First-principles data

Crystal, Symmetry, Case, Functional, Formation energy from the elements [eV atom⁻¹]
WMo2S3Se3, Cm, "freestanding sheet, 1 ML", PET-OMAD-S+D3(BJ) (machine-learned potential), -0.70
TiNbW2Al12, I4/mmm, -, PBEsol, -0.28